crystal  case  theory  O–Nb NN distance [Å]
atomic oxygen incorporated interstitially just below the Si-terminated (10-12) facet of NbSi2  weakest-bound O at 4.9 atoms/nm² (5/cell), most stable site at 2.15–4.3 Å depth, others still adsorbed  rev-vdW-DF2  2.28